DFT results

[PBEsol on HSE06 geometries] wurtzite AlN, V_N–Ge_Al pair, charge -1, spin 1/2, about Cs symmetry, nucleus: Al with 4 N at 1.89 to 1.90 Å, 3.27 Å from the atom with the most spin, mean of 2 alike (remark: this charge is never the stable one; the sign means little, as η is near 1): ²⁷Al C_Q = -1.76 MHz
[HSE] alpha-Al2O3 (R-3c), Hf_Al–Hf_Al pair, charge 0, spin 1, about Ci symmetry, nucleus: Al with 6 O at 1.77 to 2.03 Å, 3.32 Å from the atom with the most spin, mean of 2 alike (remark: the ground state is unsure): ²⁷Al C_Q = -7.96 MHz, EFG asymmetry parameter η = 0.35, Voronoi spin population of the atom = 0.006 electrons, s-orbital spin population in the atom's PAW sphere = 0.003 electrons, integrated p spin density inside the atomic PAW sphere = 0.003 electrons, integrated d spin density inside the atomic PAW sphere = 0.001 electrons